{"formula": "ZrTi₂SSe₅", "sg": "P3m1", "case": "Bi at the Se position (site 3 of 5), 5% Bi-doped", "xc": "LDA", "DOS within ~0.4 eV of E_F [states/eV per atom]": 0.360}
{"formula": "PdNiSi₄ (palladium nickel silicide)", "sg": "R3̄m", "case": "neutral Pd on the Ni site, supercell of 24 atoms", "xc": "GGA-PBE", "DOS within ~0.4 eV of E_F [states/eV per atom]": 0.306}
{"formula": "intermetallic LaAu", "sg": "Cmcm", "xc": "r²SCAN", "DOS within ~0.4 eV of E_F [states/eV per atom]": 0.749}
{"formula": "GeSi₄C", "sg": "P3m1", "case": "neutral vacancy on the Ge sublattice, supercell of 24 atoms", "xc": "GGA-PBE", "DOS within ~0.4 eV of E_F [states/eV per atom]": 0.200}
{"formula": "alpha-tantalum", "case": "Zr at a substitutional site, 1 of 32 replaced", "xc": "GGA-PBE", "DOS within ~0.4 eV of E_F [states/eV per atom]": 1.319}
{"formula": "L12 Au₃Pt", "sg": "Pm3̄m", "xc": "r²SCAN", "DOS within ~0.4 eV of E_F [states/eV per atom]": 0.413, "Voigt–Reuss–Hill shear modulus [GPa]": 19.57, "polycrystalline Young's modulus (Hill) [GPa]": 56.67, "mixing enthalpy (reference states: Pt and Au, both in space group Fm3̄m) [meV/atom]": 32.65, "Hill-averaged Poisson ratio": 0.447, "longitudinal sound velocity v_l (polycrystalline) [km s⁻¹]": 3.268}
{"formula": "hcp magnesium", "xc": "PBE+D3(BJ)", "DOS within ~0.4 eV of E_F [states/eV per atom]": 0.313}
{"formula": "TaMoS4", "sg": "P-3m1", "xc": "PBE+D3(BJ)", "DOS within ~0.4 eV of E_F [states/eV per atom]": 0.317}
{"formula": "molybdenum mononitride (MoN)", "sg": "Amm2", "case": "at a (101̄0) biaxial strain of -3%", "xc": "GGA-PBEsol", "DOS within ~0.4 eV of E_F [states/eV per atom]": 0.512}
{"formula": "NaYBi", "sg": "I4/mmm", "case": "Mg substituting for Bi, 25% Mg", "xc": "GGA-PBEsol", "DOS within ~0.4 eV of E_F [states/eV per atom]": 0.639}
{"formula": "TiHfGeSi₃", "sg": "C2", "xc": "GGA-PBEsol", "DOS within ~0.4 eV of E_F [states/eV per atom]": 0.346}
{"formula": "A15 trichromium silicide", "case": "neutral Si on the Cr site, supercell of 32 atoms", "xc": "GGA-PBE", "DOS within ~0.4 eV of E_F [states/eV per atom]": 0.724}
{"formula": "intermetallic LiPt₆Cd", "sg": "P4/mmm", "case": "Ag at the Cd position, 1 of 4 replaced", "xc": "GGA-PBEsol", "DOS within ~0.4 eV of E_F [states/eV per atom]": 0.704}
{"formula": "W3Al5", "sg": "Pmmm", "case": "Cd substituting for Al (site 3 of 4), 20% Cd", "xc": "r²SCAN", "DOS within ~0.4 eV of E_F [states/eV per atom]": 0.577}
{"formula": "NbTaCN", "sg": "P6̄", "xc": "r²SCAN", "DOS within ~0.4 eV of E_F [states/eV per atom]": 0.371}
{"formula": "intermetallic MnFeNiPt₅", "sg": "Immm", "xc": "GGA-PBEsol", "DOS within ~0.4 eV of E_F [states/eV per atom]": 0.840, "spin polarization ratio near the Fermi energy [%]": -13.85, "largest atomic spin magnetic moment [μB]": 3.592, "alloy formation enthalpy from the Fm3̄m parent compounds MnFeNi₆ and MnFePt₆ [meV/atom]": -11.01}
{"formula": "TaMoN₂ (tantalum molybdenum nitride)", "sg": "P3m1", "xc": "RPBE", "DOS within ~0.4 eV of E_F [states/eV per atom]": 0.370}
{"formula": "PdTe", "sg": "P42/m", "case": "neutral Te vacancy, 32-atom cell", "xc": "GGA-PBEsol", "DOS within ~0.4 eV of E_F [states/eV per atom]": 0.381}
{"formula": "PtNi3Si4", "sg": "Pmc21", "xc": "r²SCAN", "DOS within ~0.4 eV of E_F [states/eV per atom]": 0.268}
{"formula": "HfZrTi4N6", "sg": "C2/m", "xc": "GGA-PBEsol", "DOS within ~0.4 eV of E_F [states/eV per atom]": 0.367}
{"formula": "Sc₂Sr₂CAs₂", "sg": "P6̄m2", "case": "Ge at the C position, 1 of 4 replaced", "xc": "r²SCAN", "DOS within ~0.4 eV of E_F [states/eV per atom]": 0.290}
{"formula": "Ga6N5As", "sg": "P3m1", "xc": "vdW-DF-C09", "DOS within ~0.4 eV of E_F [states/eV per atom]": 0.108}
{"formula": "Ir₂PdNiSi₄ (iridium palladium nickel silicide)", "sg": "Pm", "xc": "r²SCAN", "DOS within ~0.4 eV of E_F [states/eV per atom]": 0.240}
{"formula": "intermetallic YCoGa₅", "sg": "P4/mmm", "case": "Fe at the Co position, 1 of 4 replaced", "xc": "r²SCAN+rVV10", "DOS within ~0.4 eV of E_F [states/eV per atom]": 0.306}